DFT results

Within r²SCAN+rVV10, amorphous Se57As21In17Ag5 (remark: a learned potential made the glass) is found to have an electronic dielectric constant of 9.23 and an εs of 18.2.
Within DFT (r2SCAN), amorphous Fe68B16Si16 (remark: a learned potential made the glass) is found to have a mass density of 6.82 g cm⁻³.